Simulation summary

Compound; Symmetry; System; Functional; Remark; Result
an isolated pair of neutral Sc and Ir atoms; -; lowest electronic state found, relative to the separate atoms; scalar-relativistic r2SCAN; not checked against measurements; "energy relative to the separated atoms at R = 0.7 Å 667.7 eV; energy relative to the separated atoms at R = 0.8 Å 383.1 eV; energy relative to the separated atoms at R = 0.9 Å 224.1 eV"
GaAs; -; Be_Ga, with the pure elements as reservoirs; rev-vdW-DF2 with HSE06 band edges; not checked against measurements; "midgap formation energy 0.08 eV; q minimizing the formation energy E_f(q) at EF = Eg/2 above the VBM -1 e"
Al; Fm3̄m; randomly distributed substitutional P on Al sites, 5.8 per 100 lattice sites; r2SCAN on PBEsol geometries; -; density of states at the Fermi level 0.36 states/(eV atom)
silicon (100)-(2×1) with a single chlorine on each dimer atom; -; "etch step Cl(g) → Cl (on the site's own Si), with the surface's Ge-Si (the named bond) parted (the first reaction of Cl• near the Si-Ge back bond of (*Ge)(*Si)SiCl2; once the site has reacted with 1 Cl2; Ge in place of one of the site's Si neighbours), 1.18 nm² cell"; rev-vdW-DF2//r2SCAN+rVV10; "not checked against measurements; includes the strain of a crowded layer; without the halogen atom's spin-orbit coupling"; energy of adsorption before the reaction step (negative if bound) -0.56 eV